DFT results

At the DFT-HSE06 level, monoclinic Ba₂CdWO₆ (C2/m) shows a computed minimum vertical gap between the valence and conduction bands of 4.84 eV, a D_calc of 7.61 g/cm³ and an energy relative to the most stable decomposition products of -29 meV/atom. According to anisotropic Eliashberg theory in PBEsol, La2Ir2I (R-3m) has a critical temperature within the anisotropic Migdal–Eliashberg formalism of 0.4 K. According to LDA, for one domain at 0 K, rhombohedral lead zirconium oxide (R3m) has a magnitude of d33 along [001] of 2.9 pC/N. At the DFT-r2SCAN level, gamma-palladium dichloride (P2₁/c) (temperature: 600, doping: 21) shows a conductivity effective mass m*c at 600 K for an electron concentration of 10²¹ cm⁻³ of 1.12 mₑ, a complexity factor Nv*K* for n-type doping of 10²¹ carriers/cm³ at 600 K of 1.5, a peak thermoelectric power factor (PF) for electrons along the most favorable axis at 600 K with a constant relaxation time of 10 fs of 31.4 μW/(cm K²), a m*_cond (p = 10²¹ cm⁻³, T = 600 K) of 2.67 mₑ, a Fermi surface complexity factor at a hole concentration of 10²¹ cm⁻³ and 600 K of 1.3 and a peak thermoelectric power factor (PF) for holes along the most favourable axis at 600 K with a constant relaxation time of 10 fs of 36.1 μW/(cm K²).